## SiH3SiHSiH3 adsorbed on Ni/Si-terminated NiSi(111) precovered with 6.9 Cl per nm², 1.16 nm² cell
rev-vdW-DF2 results
shortest silicon-silicon bond from adsorbate to surface: 2.38 angstrom
shortest interfacial Si–Ni bond, adsorbate Si to surface Ni: 2.47 angstrom
shortest interfacial H–Ni bond, adsorbate H to surface Ni: 1.64 angstrom
d_max(Si-H) within the adsorbate: 1.61 angstrom
Si–Si bond distance in the adsorbate: 2.37 angstrom

## SiH2Cl adsorbed on the Si-terminated NiSi2(111) surface precovered with 15.6 Si atoms/nm², lateral cell area: 1.15 nm²
rev-vdW-DF2 results
remark: the surface itself rearranges; the layer rearranges into a lower form than its reference
shortest silicon-silicon bond from adsorbate to surface: 2.34 angstrom
d_Si–H of the adsorbed species: 1.49 angstrom
d_Si–Cl of the adsorbed species: 2.08 angstrom